Simulation summary

Compound; Space group; System; Theory; Remark; Isotropic component of the ¹H hyperfine tensor [MHz]; Electron–nuclear dipolar coupling A_dip of ¹H (A∥ = A_iso + 2A_dip) [MHz]; net unpaired spin inside the atomic Voronoi polyhedron [electrons]
θ-Al2O3; C2/m; F on O's site next to interstitial H, charge -1, spin 1/2, on the O site with 3 Al at a mean 1.83 Å, about C1 symmetry, nucleus: H with 2 Al at 1.65 to 1.66 Å, part of the defect, 2.86 Å from the atom with the most spin; DD-PBE0 on HSE06 geometries; this charge is never the stable one; 9.90; 4.35; 0.032
zinc-blende GaAs; F-43m; B on Ga's site next to interstitial H, charge 0, spin 1/2, about C3v symmetry, nucleus: H with 1 B at 1.23 Å, part of the defect, 2.02 Å from the atom with the most spin; r²SCAN on HSE06 geometries; -; 45.1; 21.6; 0.119